First-principles data

HSE06 gives LiBS2 (I-42d) a hole Fermi surface complexity factor (HSE06) of 1.0, a hole mass m$_{h}$ along the lowest-mass direction with the HSE06 hybrid functional of 0.40 m0, a HSE06-calculated hole mass m$_{h}$ along the highest-mass direction of 0.62 m0, a smallest HSE06-calculated vertical energy distance from the hole band to the next band near the VB edge of 0.69 eV, an assured N$_{v}$*K* for holes (HSE06) of 1.0 and an assured hole density-of-states effective mass (HSE06) of 0.51 m0.
HSE06 gives RbPO3 (P21/c) a hole Fermi surface complexity factor (HSE06) of 1.0, a hole mass m$_{h}$ along the lowest-mass direction with the HSE06 hybrid functional of 8.59 m0, a HSE06-calculated hole mass m$_{h}$ along the highest-mass direction of 49.78 m0, a smallest HSE06-calculated vertical energy distance from the hole band to the next band near the VB edge of 0.00 eV, an assured N$_{v}$*K* for holes (HSE06) of 1.0 and an assured hole density-of-states effective mass (HSE06) of 9.60 m0.
HSE06 predicts that Cd$_{2}$ZnO$_{3}$ (Imm2, No. 44) has a hole Fermi surface complexity factor (HSE06) of 1.6, a hole mass m$_{h}$ along the lowest-mass direction with the HSE06 hybrid functional of 1.37 m0, a HSE06-calculated hole mass m$_{h}$ along the highest-mass direction of 2.08 m0, a smallest HSE06-calculated vertical energy distance from the hole band to the next band near the VB edge of 0.01 eV, an assured N$_{v}$*K* for holes (HSE06) of 1.6 and an assured hole density-of-states effective mass (HSE06) of 2.25 m0.
HSE06 predicts that CaCdO$_{2}$ (P4/mmm, No. 123) has a hole Fermi surface complexity factor (HSE06) of 5.5, a hole mass m$_{h}$ along the lowest-mass direction with the HSE06 hybrid functional of 0.42 m0, a HSE06-calculated hole mass m$_{h}$ along the highest-mass direction of 1.60 m0, a smallest HSE06-calculated vertical energy distance from the hole band to the next band near the VB edge of 0.19 eV, an assured N$_{v}$*K* for holes (HSE06) of 3.9 and an assured hole density-of-states effective mass (HSE06) of 2.03 m0.
HSE06 predicts that KBi$_{5}$S$_{8}$ (Cm, No. 8) has a hole Fermi surface complexity factor (HSE06) of 1.9, a hole mass m$_{h}$ along the lowest-mass direction with the HSE06 hybrid functional of 0.87 m0, a HSE06-calculated hole mass m$_{h}$ along the highest-mass direction of 2.04 m0, a smallest HSE06-calculated vertical energy distance from the hole band to the next band near the VB edge of 0.15 eV, an assured N$_{v}$*K* for holes (HSE06) of 1.8 and an assured hole density-of-states effective mass (HSE06) of 1.61 m0.
HSE06 predicts that Tl$_{2}$SnAs$_{2}$Se$_{6}$ (P-3, No. 147) has a hole Fermi surface complexity factor (HSE06) of 9.2, a hole mass m$_{h}$ along the lowest-mass direction with the HSE06 hybrid functional of 0.66 m0, a HSE06-calculated hole mass m$_{h}$ along the highest-mass direction of 0.99 m0, a smallest HSE06-calculated vertical energy distance from the hole band to the next band near the VB edge of 0.06 eV, an assured N$_{v}$*K* for holes (HSE06) of 9.2 and an assured hole density-of-states effective mass (HSE06) of 3.27 m0.
HSE06 predicts that CaAu2O4 (I41/a) has a hole Fermi surface complexity factor (HSE06) of 2.2, a hole mass m$_{h}$ along the lowest-mass direction with the HSE06 hybrid functional of 1.53 m0, a HSE06-calculated hole mass m$_{h}$ along the highest-mass direction of 3.61 m0, a smallest HSE06-calculated vertical energy distance from the hole band to the next band near the VB edge of 0.00 eV, an assured N$_{v}$*K* for holes (HSE06) of 2.2 and an assured hole density-of-states effective mass (HSE06) of 3.15 m0.
HSE06 gives o-SiP a hole Fermi surface complexity factor (HSE06) of 1.7, a hole mass m$_{h}$ along the lowest-mass direction with the HSE06 hybrid functional of 0.71 m0, a HSE06-calculated hole mass m$_{h}$ along the highest-mass direction of 1.78 m0, a smallest HSE06-calculated vertical energy distance from the hole band to the next band near the VB edge of 0.31 eV, an assured N$_{v}$*K* for holes (HSE06) of 1.7 and an assured hole density-of-states effective mass (HSE06) of 1.64 m0.